Relaxed structures from a DFT study of a Si vacancy near the interface of Si3N4 on Si(001)

They can include metastable forms and reference structures, such as a clean host or a free molecule. Learned potentials proposed many of the starting structures, and made any amorphous part.

A periodic cell (H18N72Si162, charge -3, net moment 1 μB), relaxed in r2SCAN:
252
Lattice="11.5491 0 0 0 11.5491 0 0.5542 0.4135 28.1478" pbc="T T T"
N 6.852 3.544 0.011
Si 6.561 8.952 0.029
N 11.389 5.035 0.059
N 6.547 10.641 0.099
H 0.132 5.975 0.298
N 4.032 3.946 0.442
N 4.148 0.218 0.546
Si 9.702 0.46 0.799
Si 9.913 4.564 0.963
Si 9.711 8.475 0.956
Si 2.471 3.476 1.134
Si 5.634 3.811 1.208
Si 2.537 11.528 1.223
Si 2.807 7.737 1.333
Si 5.635 11.418 1.401
Si 5.204 7.838 1.538
Si 9.947 2.378 2.219
Si 2.113 5.677 2.355
Si 9.751 6.392 2.371
Si 5.87 5.814 2.52
Si 9.613 10.207 2.482
Si 5.969 1.925 2.574
Si 2.145 9.65 2.576
Si 2.247 1.815 2.691
Si 5.699 9.683 2.926
Si 8.009 2.166 3.734
Si 0.162 6.056 3.713
Si 0.18 2.151 3.791
Si 7.856 6.052 3.789
Si 0.078 9.884 3.778
Si 3.947 5.781 3.906
Si 7.804 9.847 3.964
Si 4.118 1.937 4.055
Si 3.821 9.736 4.227
Si 0.154 4.106 5.129
Si 7.898 4.076 5.145
Si 0.135 0.227 5.211
Si 7.862 0.271 5.248
Si 0.135 7.926 5.169
Si 4.013 3.928 5.322
Si 7.813 7.886 5.279
Si 3.912 7.707 5.352
Si 3.973 0.128 5.504
Si 9.801 4.052 6.547
Si 9.779 0.185 6.626
Si 2.029 4.021 6.595
Si 5.98 4.024 6.597
Si 9.776 7.859 6.593
Si 1.981 0.201 6.714
Si 5.972 0.19 6.715
Si 1.98 7.843 6.657
Si 5.883 7.835 6.657
Si 1.995 2.147 8.03
Si 5.921 2.144 8.033
Si 9.782 2.149 7.959
Si 2.007 5.918 8.001
Si 5.907 5.91 8.014
Si 9.775 5.939 7.975
Si 2.02 9.773 8.015
Si 5.914 9.77 8.025
Si 9.768 9.779 7.986
Si 3.947 2.143 9.367
Si 11.649 2.143 9.414
Si 7.868 2.151 9.354
Si 3.936 5.9 9.361
Si 7.844 5.929 9.352
Si 11.67 5.897 9.395
Si 3.951 9.809 9.376
Si 7.841 9.757 9.375
Si 11.673 9.771 9.406
Si 3.867 0.212 10.725
Si 7.848 0.196 10.657
Si 11.664 0.183 10.724
Si 3.984 7.837 10.707
Si 3.856 4.016 10.817
Si 11.665 4.037 10.841
Si 7.847 4.053 10.776
Si 7.85 7.818 10.759
Si 11.7 7.814 10.762
Si 5.875 0.241 11.939
Si 9.737 0.204 12.058
Si 5.849 4.063 12.063
Si 2.103 7.823 12.123
Si 5.891 7.827 12.108
Si 9.778 7.778 12.131
Si 1.96 0.349 12.188
Si 9.744 3.97 12.192
Si 1.973 3.933 12.333
Si 2.063 9.849 13.308
Si 5.963 9.874 13.276
Si 5.753 2.123 13.35
Si 9.802 9.772 13.352
Si 9.919 2.033 13.52
Si 2.11 5.94 13.606
Si 5.863 5.906 13.56
Si 9.809 5.898 13.601
Si 1.571 2.113 14.021
Si 7.796 2.013 14.458
Si 4.035 10.035 14.564
Si 7.862 9.747 14.663
Si 11.734 9.806 14.707
Si 3.873 2.198 14.807
Si 7.807 5.838 14.905
Si 11.772 5.917 15.02
Si 4.014 5.927 15.111
Si 0.317 0.37 15.688
Si 0.364 3.648 15.806
Si 7.905 11.74 15.896
Si 7.905 3.719 16.022
Si 4.131 8.229 15.959
Si 4.071 0.289 16.13
Si 7.767 7.865 16.122
Si 11.844 7.998 16.223
Si 4.035 3.797 16.564
Si 9.87 0.7 17.074
Si 9.927 3.143 17.091
H 9.613 9.793 17.124
Si 9.746 8.3 17.265
Si 2.024 11.788 17.325
Si 5.924 8.546 17.448
Si 2.361 8.694 17.364
Si 6.094 11.698 17.359
Si 6.214 3.235 17.593
Si 1.843 3.319 17.648
N 6.103 10.139 18.186
N 2.126 10.259 18.235
N 1.649 1.64 18.431
N 6.31 1.562 18.428
N 2.798 7.456 18.538
N 5.692 7.398 18.745
N 9.879 3.979 18.758
H 6.392 6.66 18.753
N 6.7 4.354 18.906
N 1.38 4.529 18.891
H 11.6 7.18 18.884
H 6.876 10.091 18.862
Si 9.98 11.173 19.26
N 4.065 5.125 19.425
Si 4.207 6.857 19.385
N 11.162 9.888 19.404
Si 1.376 7.342 19.509
Si 8.298 4.059 19.574
Si 9.849 8.726 19.553
Si 11.373 4.245 19.681
Si 1.268 10.155 19.753
Si 0.809 1.373 19.976
N 8.781 10.102 20.042
Si 5.432 4.331 20.147
N 10.694 0.871 20.151
Si 6.456 1.704 20.166
Si 2.505 4.899 20.214
H 10.071 1.662 20.269
N 1.642 8.741 20.536
N 7.879 2.622 20.55
N 0.537 2.926 20.608
N 5.161 2.739 20.679
N 1.774 6.335 20.786
H 4.016 10.24 20.846
N 1.608 11.545 20.777
N 9.33 7.786 20.948
H 6.183 8.737 20.936
N 8.441 5.052 21.002
N 10.983 5.071 21.207
N 4.179 7.192 21.173
N 6.024 0.586 21.475
Si 2.594 7.727 21.501
Si 8.389 9.256 21.526
N 5.825 5.131 21.64
H 6.536 5.848 21.572
Si 9.624 6.161 21.617
N 6.659 9.252 21.677
N 3.119 4.385 21.78
Si 8.337 3.602 21.918
N 4.015 10.412 21.854
Si 11.278 3.493 21.981
Si 4.919 1.819 22.116
Si 4.312 5.713 22.173
Si 5.73 10.595 22.244
Si 2.672 11.49 22.183
N 3.202 1.59 22.325
N 9.813 2.787 22.335
H 11.61 8.734 22.405
Si 2.526 3.119 22.792
H 11.041 11.57 22.769
N 11.323 7.984 23.023
N 2.425 8.088 23.09
N 0.84 3.055 23.175
N 8.983 9.562 23.183
N 9.294 6.427 23.364
N 8.011 3.823 23.639
N 8.236 0.958 23.827
N 5.456 2.044 23.79
Si 9.121 2.43 23.846
Si 9.823 8.1 23.779
N 2.115 10.856 23.775
N 10.906 11.533 23.78
N 4.231 5.948 23.885
Si 1.117 7.445 23.906
N 6.07 10.831 23.966
N 1.368 5.801 24.066
Si 9.24 11.092 24.144
H 4.449 7.935 24.197
N 3.091 3.533 24.343
Si 2.681 9.263 24.282
Si 6.602 0.891 24.413
Si 8.399 5.334 24.424
H 0.603 5.286 24.492
Si 2.836 5.208 24.712
N 4.314 8.83 24.659
Si 0.813 11.551 24.743
Si 11.997 2.759 24.797
N 7.049 6.303 24.85
N 10.288 2.524 25.023
Si 4.473 2.799 25.039
Si 5.502 5.64 24.988
Si 5.571 9.778 25.249
N 1.414 8.451 25.3
N 1.3 1.5 25.501
N 10.099 8.408 25.512
N 5.245 4.141 25.766
N 8.812 10.843 25.822
N 11.949 4.094 25.87
N 9.107 4.882 25.969
N 11.895 10.729 26.119
N 6.582 1.01 26.161
Si 10.307 3.727 26.21
N 6.987 8.844 26.244
Si 11.665 9.051 26.232
N 3.93 1.735 26.286
Si 8.821 9.23 26.323
Si 6.775 7.082 26.408
N 2.818 5.342 26.456
N 5.201 6.521 26.538
N 4.752 10.585 26.48
Si 2.309 1.726 26.914
Si 5.04 0.635 26.977
Si 4.445 5.066 27.047
H 4.055 10.034 26.963
Si 8.003 11.939 27.01
Si 1.416 4.583 27.133
H 10.252 3.25 27.588
Si 8.584 5.084 27.649
N 7.8 6.589 27.648
Si 11.992 11.089 27.805
N 9.038 1.325 27.877
N 2.06 3.19 27.907
H 8.386 7.316 28.046
H 2.975 8.329 28.049
N 8.842 9.009 28.033
N 11.593 9.258 27.998
N 2.036 11.893 27.966
H 7.744 2.988 28.112

A periodic cell (H18N72Si162, charge -3, net moment 1 μB), relaxed in r2SCAN:
252
Lattice="11.5491 0 0 0 11.5491 0 0.5542 0.4135 28.1478" pbc="T T T"
N 6.838 3.553 0.012
Si 6.555 8.972 0.045
N 11.377 5.066 0.081
N 6.54 10.659 0.114
H 0.103 6.014 0.309
N 4.022 3.971 0.439
N 4.144 0.259 0.558
Si 9.698 0.47 0.814
Si 9.907 4.579 0.983
Si 9.716 8.478 0.96
Si 2.465 3.498 1.14
Si 5.621 3.818 1.207
Si 2.536 11.546 1.232
Si 2.821 7.738 1.331
Si 5.629 11.434 1.408
Si 5.213 7.841 1.544
Si 9.971 2.383 2.224
Si 2.128 5.68 2.355
Si 9.772 6.405 2.382
Si 5.89 5.812 2.514
Si 9.638 10.208 2.485
Si 5.987 1.931 2.571
Si 2.167 9.65 2.572
Si 2.267 1.827 2.694
Si 5.718 9.686 2.924
Si 8.037 2.151 3.723
Si 0.186 6.036 3.714
Si 0.205 2.132 3.793
Si 7.882 6.033 3.778
Si 0.106 9.857 3.777
Si 3.973 5.761 3.896
Si 7.832 9.825 3.952
Si 4.146 1.92 4.053
Si 3.847 9.711 4.224
Si 0.215 4.085 5.125
Si 7.956 4.058 5.128
Si 0.191 0.198 5.204
Si 7.915 0.246 5.229
Si 0.193 7.894 5.17
Si 4.07 3.91 5.314
Si 3.965 7.677 5.341
Si 7.869 7.861 5.259
Si 4.025 0.1 5.494
Si 9.864 4.012 6.526
Si 9.836 0.135 6.608
Si 2.094 3.982 6.59
Si 6.049 3.999 6.574
Si 5.952 7.789 6.627
Si 9.83 7.805 6.578
Si 2.041 0.149 6.705
Si 6.034 0.148 6.693
Si 2.045 7.786 6.651
Si 9.864 2.103 7.924
Si 2.091 2.098 8.007
Si 6.016 2.11 7.991
Si 2.105 5.869 8.003
Si 6.008 5.878 7.999
Si 9.853 5.882 7.963
Si 2.108 9.713 7.997
Si 6.004 9.71 7.988
Si 9.842 9.721 7.961
Si 4.059 2.089 9.323
Si 7.962 2.098 9.317
Si 4.058 5.863 9.347
Si 4.06 9.701 9.334
Si 0.188 2.079 9.368
Si 0.205 5.852 9.372
Si 7.936 5.859 9.357
Si 0.204 9.68 9.37
Si 7.922 9.676 9.352
Si 0.222 11.654 10.65
Si 4.072 11.666 10.616
Si 7.949 11.682 10.596
Si 4.08 7.768 10.736
Si 0.219 3.973 10.783
Si 4.033 3.967 10.763
Si 7.932 3.963 10.778
Si 0.239 7.746 10.767
Si 7.969 7.746 10.759
Si 6.019 11.686 11.924
Si 9.84 11.62 11.971
Si 2.167 11.67 11.979
Si 5.96 3.907 12.124
Si 2.175 7.744 12.149
Si 6.02 7.702 12.098
Si 2.133 3.94 12.19
Si 9.865 3.981 12.153
Si 9.887 7.751 12.165
Si 6.18 9.76 13.222
Si 9.885 1.965 13.33
Si 2.146 9.768 13.342
Si 5.861 1.935 13.447
Si 9.993 9.751 13.399
Si 2.037 1.948 13.465
Si 2.162 5.84 13.633
Si 5.977 5.776 13.57
Si 9.913 5.858 13.63
Si 4.231 9.82 14.424
Si 7.908 1.887 14.564
Si 8.032 9.693 14.682
Si 11.673 1.568 14.808
Si 0.32 10.174 14.804
Si 3.914 1.89 14.926
Si 7.912 5.747 14.942
Si 4.099 5.734 15.073
Si 11.832 5.901 15.096
Si 4.354 8.014 15.816
Si 11.732 3.635 16.007
Si 8.104 11.632 16.013
Si 7.931 3.623 16.099
Si 7.939 7.8 16.133
Si 0.395 8.186 16.112
Si 4.041 11.381 16.172
Si 3.975 3.633 16.587
Si 2.586 8.795 17.035
N 2.662 10.653 17.119
Si 10.084 0.582 17.314
Si 9.871 3.061 17.317
Si 9.873 8.291 17.326
H 9.612 9.776 17.268
Si 6.064 8.438 17.413
Si 6.145 11.584 17.387
Si 6.178 3.14 17.621
Si 1.731 3.238 17.73
Si 1.227 11.491 17.838
N 6.161 10.021 18.186
N 2.977 7.66 18.393
N 6.278 1.477 18.463
N 1.446 1.612 18.517
H 6.425 6.504 18.686
N 5.813 7.317 18.726
H 11.778 7.442 18.671
N 9.795 4.018 18.873
N 6.638 4.306 18.917
N 1.316 4.543 18.918
H 6.873 9.965 18.929
Si 4.27 6.927 19.331
Si 1.525 7.615 19.312
N 4.017 5.199 19.392
Si 9.819 11.144 19.479
Si 8.217 4.063 19.651
Si 11.312 4.307 19.74
Si 9.697 8.688 19.662
N 10.983 9.829 19.78
Si 1.035 10.365 19.925
Si 0.647 1.401 20.123
Si 5.341 4.34 20.136
N 8.57 10.056 20.121
Si 6.393 1.694 20.197
Si 2.441 5.056 20.167
N 1.889 8.998 20.33
N 10.534 0.87 20.356
H 9.909 1.669 20.414
N 7.803 2.623 20.619
N 1.764 6.565 20.619
N 5.083 2.744 20.671
N 0.417 2.978 20.655
H 3.9 10.328 20.934
N 9.143 7.753 21.027
N 1.43 11.654 21.048
N 8.363 5.051 21.077
N 4.188 7.282 21.137
H 5.984 8.639 21.181
N 10.943 5.154 21.26
Si 2.615 7.901 21.41
N 5.966 0.608 21.518
N 5.737 5.144 21.629
H 6.496 5.812 21.567
Si 8.233 9.219 21.619
Si 9.542 6.17 21.68
N 3.004 4.525 21.754
N 6.514 9.236 21.816
N 3.93 10.506 21.939
Si 8.257 3.607 21.988
Si 11.209 3.567 22.036
Si 4.874 1.861 22.144
Si 4.255 5.803 22.155
Si 5.645 10.636 22.314
Si 2.61 11.596 22.312
N 3.163 1.688 22.369
N 9.758 2.847 22.398
H 11.493 8.853 22.445
Si 2.475 3.224 22.781
H 11.008 11.624 22.803
N 11.255 8.033 22.992
N 2.36 8.207 23.011
N 0.798 3.127 23.2
N 8.908 9.567 23.235
N 9.278 6.43 23.428
N 7.945 3.837 23.712
N 5.428 2.089 23.809
Si 1.081 7.513 23.841
Si 9.78 8.115 23.81
N 10.868 11.547 23.813
N 8.204 0.988 23.86
Si 9.083 2.462 23.907
N 4.197 6.03 23.879
N 2.103 10.933 23.878
N 1.344 5.875 24.048
N 6.02 10.887 24.02
H 4.412 7.974 24.21
Si 9.2 11.111 24.169
N 3.066 3.615 24.329
Si 2.648 9.319 24.278
Si 6.569 0.938 24.448
Si 8.365 5.35 24.477
H 0.574 5.37 24.479
Si 2.804 5.284 24.716
N 4.273 8.872 24.666
Si 11.972 2.812 24.819
Si 0.763 11.596 24.794
N 7.022 6.338 24.874
Si 4.433 2.854 25.039
Si 5.464 5.699 24.989
N 10.267 2.56 25.064
N 1.377 8.493 25.258
Si 5.53 9.812 25.281
N 1.26 1.55 25.534
N 10.082 8.434 25.533
N 5.207 4.197 25.762
N 8.784 10.87 25.847
N 11.928 4.156 25.879
N 9.087 4.911 26.011
N 6.564 1.06 26.194
Si 10.296 3.767 26.245
Si 11.65 9.072 26.236
N 11.856 10.756 26.156
N 3.903 1.781 26.29
N 6.965 8.872 26.269
Si 8.803 9.256 26.341
Si 6.749 7.112 26.432
N 2.791 5.396 26.463
N 5.167 6.571 26.548
N 4.726 10.623 26.515
Si 2.286 1.762 26.932
Si 7.987 0.418 27.032
Si 5.016 0.683 26.988
H 4.03 10.082 27.011
Si 1.399 4.626 27.144
Si 4.42 5.111 27.052
H 10.27 3.283 27.623
Si 8.563 5.11 27.681
N 7.769 6.609 27.674
Si 11.986 11.097 27.836
N 9.032 1.347 27.897
N 2.043 3.229 27.917
H 2.989 8.325 28.047
N 8.837 9.024 28.049
N 11.602 9.254 28.009
N 2.027 11.92 27.98
H 7.738 3.002 28.11
H 8.357 7.337 28.07

A periodic cell (H18N72Si162, charge -2), relaxed in r2SCAN:
252
Lattice="11.5491 0 0 0 11.5491 0 0.5542 0.4135 28.1478" pbc="T T T"
N 6.874 3.537 0.027
Si 6.577 8.948 0.025
N 11.411 5.034 0.098
N 6.572 10.635 0.121
H 0.119 5.996 0.286
N 4.045 3.944 0.46
N 4.165 0.216 0.568
Si 9.728 0.459 0.789
Si 9.737 8.475 0.947
Si 9.925 4.565 0.975
Si 2.487 3.465 1.142
Si 5.648 3.801 1.21
Si 2.554 11.519 1.232
Si 2.822 7.722 1.331
Si 5.654 11.408 1.408
Si 5.223 7.833 1.537
Si 9.969 2.368 2.217
Si 2.129 5.662 2.356
Si 9.775 6.393 2.376
Si 5.887 5.807 2.514
Si 9.644 10.198 2.477
Si 5.992 1.915 2.576
Si 2.167 9.635 2.578
Si 2.268 1.807 2.703
Si 5.72 9.672 2.928
Si 8.035 2.154 3.729
Si 0.182 6.047 3.716
Si 0.199 2.142 3.797
Si 7.877 6.045 3.778
Si 0.101 9.869 3.778
Si 3.969 5.765 3.9
Si 7.832 9.836 3.95
Si 4.144 1.924 4.061
Si 3.844 9.723 4.225
Si 0.172 4.099 5.133
Si 7.925 4.069 5.128
Si 0.159 0.212 5.205
Si 7.89 0.256 5.23
Si 0.158 7.912 5.166
Si 4.041 3.919 5.317
Si 3.944 7.691 5.336
Si 7.848 7.878 5.252
Si 3.999 0.112 5.5
Si 9.811 4.046 6.547
Si 9.8 0.162 6.614
Si 2.055 4.018 6.587
Si 6.015 4.016 6.579
Si 2.014 7.829 6.638
Si 5.927 7.824 6.619
Si 9.794 7.841 6.582
Si 2.006 0.185 6.702
Si 6.006 0.169 6.692
Si 9.794 2.127 7.941
Si 2.027 2.133 8.007
Si 5.967 2.125 7.995
Si 2.039 5.915 7.995
Si 5.961 5.915 7.984
Si 9.781 5.933 7.981
Si 5.958 9.743 7.992
Si 2.053 9.752 7.999
Si 9.785 9.754 7.978
Si 3.999 2.129 9.315
Si 7.891 2.116 9.347
Si 4.005 5.936 9.314
Si 4.007 9.759 9.329
Si 11.67 2.123 9.371
Si 7.854 5.927 9.381
Si 11.686 5.908 9.374
Si 7.86 9.727 9.373
Si 11.697 9.726 9.377
Si 3.999 0.164 10.627
Si 7.854 0.159 10.657
Si 3.995 4.042 10.703
Si 4.005 7.83 10.724
Si 11.697 11.7 10.658
Si 7.848 4.013 10.766
Si 11.695 4.025 10.774
Si 7.827 7.825 10.798
Si 11.698 7.801 10.78
Si 2.085 0.18 11.989
Si 5.91 0.195 11.992
Si 9.776 11.653 12.003
Si 2.107 4.037 12.108
Si 5.881 3.988 12.112
Si 9.773 4.026 12.131
Si 2.106 7.804 12.133
Si 5.87 7.835 12.183
Si 9.764 7.795 12.152
Si 9.77 2.017 13.335
Si 2.066 9.816 13.347
Si 2.148 2.078 13.386
Si 9.777 9.77 13.427
Si 5.874 9.883 13.41
Si 5.745 2.039 13.453
Si 2.143 5.892 13.592
Si 5.874 5.854 13.565
Si 9.777 5.903 13.594
Si 7.785 1.962 14.571
Si 11.731 2.014 14.618
Si 7.821 9.757 14.736
Si 11.73 9.843 14.749
Si 3.923 10.056 14.752
Si 7.799 5.812 14.945
Si 11.747 5.932 14.947
Si 3.867 1.857 15.002
Si 4.038 5.778 15.097
Si 4.201 8.064 15.865
Si 7.744 11.71 16.035
Si 7.851 3.696 16.105
Si 11.716 3.837 16.066
Si 0.441 11.777 16.093
Si 7.809 7.847 16.165
Si 0.345 7.975 16.197
Si 3.934 3.683 16.564
Si 3.209 11.394 16.712
H 9.664 9.8 17.064
Si 9.806 0.677 17.242
Si 9.823 3.15 17.271
Si 9.811 8.316 17.273
Si 2.491 8.543 17.293
Si 5.917 8.458 17.452
Si 5.721 11.627 17.47
Si 6.122 3.164 17.644
Si 1.75 3.348 17.747
N 2.454 10.168 17.998
N 6.032 10.048 18.214
N 1.461 1.83 18.435
N 6.21 1.498 18.486
N 2.813 7.327 18.495
H 6.361 6.508 18.673
N 5.697 7.279 18.712
H 6.841 10.055 18.845
N 9.812 4 18.869
N 6.632 4.304 18.94
N 1.299 4.656 18.931
H 11.602 7.28 18.92
N 11.318 9.952 19.284
Si 4.209 6.786 19.383
Si 10.093 11.208 19.364
N 4.008 5.071 19.47
Si 1.411 7.372 19.495
Si 1.496 10.239 19.519
Si 8.229 4.066 19.645
Si 10.002 8.757 19.565
Si 11.344 4.276 19.753
Si 0.851 1.454 19.958
N 8.939 10.108 20.098
Si 6.417 1.69 20.22
Si 5.367 4.291 20.198
N 10.777 0.859 20.317
Si 2.43 4.939 20.271
N 1.794 8.83 20.405
H 10.13 1.61 20.532
N 7.83 2.629 20.611
N 1.774 11.598 20.626
N 5.114 2.708 20.731
N 0.538 2.986 20.686
N 1.756 6.419 20.829
N 9.393 7.792 20.942
H 6.229 8.727 20.947
H 4.06 10.207 20.862
N 8.397 5.072 21.058
N 4.201 7.185 21.162
N 10.96 5.104 21.274
N 6.025 0.582 21.53
Si 2.639 7.809 21.463
Si 8.452 9.253 21.53
H 6.507 5.805 21.59
Si 9.611 6.176 21.641
N 5.788 5.097 21.68
N 6.716 9.272 21.658
N 3.065 4.416 21.827
N 4.042 10.393 21.867
Si 11.264 3.527 22.045
Si 8.307 3.615 21.971
Si 2.688 11.491 22.128
Si 4.901 1.803 22.17
Si 4.284 5.723 22.193
Si 5.755 10.58 22.264
N 3.19 1.588 22.382
N 9.795 2.809 22.375
H 11.609 8.78 22.44
Si 2.509 3.123 22.825
H 11.029 11.64 22.776
N 11.334 8.003 23.03
N 2.433 8.126 23.061
N 0.827 3.067 23.23
N 9.004 9.567 23.204
N 9.291 6.449 23.389
N 8 3.834 23.695
N 2.112 10.868 23.745
N 5.459 2.038 23.831
Si 9.839 8.107 23.796
N 10.911 11.564 23.789
N 8.241 0.963 23.856
Si 9.115 2.441 23.888
N 4.224 5.97 23.911
Si 1.141 7.457 23.882
N 6.09 10.819 23.989
N 1.373 5.817 24.088
H 4.44 7.936 24.223
Si 9.255 11.099 24.155
Si 2.689 9.287 24.263
Si 6.608 0.884 24.434
N 3.097 3.542 24.371
H 0.597 5.315 24.504
Si 8.401 5.354 24.451
Si 2.835 5.216 24.733
N 4.314 8.839 24.672
Si 0.828 11.56 24.733
Si 11.989 2.757 24.84
N 7.048 6.317 24.878
Si 5.499 5.654 25.005
N 10.28 2.531 25.069
Si 4.478 2.808 25.064
N 1.438 8.458 25.287
Si 5.573 9.778 25.265
N 1.306 1.5 25.529
N 10.121 8.406 25.53
N 5.251 4.153 25.788
N 8.835 10.845 25.842
N 11.952 4.099 25.907
N 9.121 4.915 25.997
N 11.92 10.728 26.112
N 6.593 1.004 26.185
Si 10.308 3.748 26.236
Si 11.692 9.048 26.221
N 3.941 1.743 26.318
N 7.001 8.847 26.275
Si 8.845 9.231 26.334
Si 6.777 7.084 26.434
N 2.822 5.346 26.483
N 4.766 10.584 26.508
N 5.201 6.532 26.567
Si 2.319 1.727 26.931
Si 5.05 0.637 26.992
H 4.03 10.05 26.951
Si 8.018 11.937 27.022
Si 4.451 5.074 27.063
Si 1.426 4.586 27.156
H 10.239 3.275 27.618
Si 8.591 5.095 27.668
N 7.791 6.59 27.689
Si 12.012 11.084 27.793
N 9.044 1.328 27.9
N 2.065 3.189 27.936
H 2.988 8.313 28.05
N 8.862 9.002 28.046
N 11.618 9.259 27.996
N 2.05 11.889 27.985
H 7.769 2.983 28.12
H 8.397 7.318 28.06
